We ran DFT-PBE on ordered Si0.125Ge0.875 (No. 215) and found that its bulk modulus is 62 GPa.

When Mg2AlIn3S8 (R-3m) is calculated with DFT-PBE, the bulk modulus is 67 GPa.

We ran PET-OMat-S+D3(BJ) (machine-learned potential) on AlInS4Sr (No. 40) and found that its bulk modulus is 38 GPa.

When NaSSeY (No. 8) is calculated with DFT-PBEsol, the bulk modulus is 44 GPa.

When MgAl3Si8 (R-3m) is calculated with DFT-PBEsol, the bulk modulus is 77 GPa.

We ran PET-OMat-S+D3(BJ) (machine-learned potential) on ordered CsCaBr0.5Cl2.5 (No. 139) and found that its bulk modulus is 25 GPa.

When As2FeRbZr (No. 119) is calculated with MACE-MPA-0 (machine-learned potential) (remark: doubtful: it relaxed to a cell whose proportions differ from the given one's by over 8%), the bulk modulus is 28 GPa.

We ran DFT (LDA) on Cd4OS3 (No. 221) and found that its bulk modulus is 103 GPa.

We ran PET-OMat-S+D3(BJ) (machine-learned potential) on selenium disulphide (SeS2) (No. 5) and found that its bulk modulus is 18 GPa.

We ran DFT-PBEsol on ordered Sc0.8In0.2N (No. 166) and found that its bulk modulus is 207 GPa.

We ran PET-OMat-S (machine-learned potential) on ordered Mg2Si0.75Ge0.25 (No. 221) and found that its bulk modulus is 62 GPa.

We ran PET-OMat-S (machine-learned potential) on ordered Hf0.5Ti0.5S2 (No. 7) and found that its bulk modulus is 95 GPa.